DFT results

LDA gives WSi2 [P6/mmm] (remark: doubtful: it includes the strain energy of another functional's geometry) an energy relative to the MoSi$_2$-type phase of 700.9 meV atom⁻¹.